Simulation summary

an O vacancy near the interface of amorphous HfO2 on amorphous InGa3Zn2O8, 0.9 Å into the amorphous HfO2 from interface 2, at a site bonded to 2 Hf + 1 Zn / r2SCAN meta-GGA (remark: one site in one model; one charge is only metastable; not converged with the cell's size; a lower structure may be missing; the same calculation in HSE06 missed its lab check) / (+2/+1) charge transition level above the VBM of amorphous InGa3Zn2O8 2.76 eV / (+2/0) charge transition level above the VBM of amorphous InGa3Zn2O8 2.39 eV
oxygen vacancy near the a-Al2O3/a-InGa3Zn2O8 interface, at a depth of 3.0 Å in amorphous Al2O3 from interface 1, 3-fold coordinated by Al / TASK (remark: one site in one model; a metastable level in HSE06; the same calculation in HSE06 missed its lab check) / (+1/0) charge transition level above the VBM of amorphous InGa3Zn2O8 2.11 eV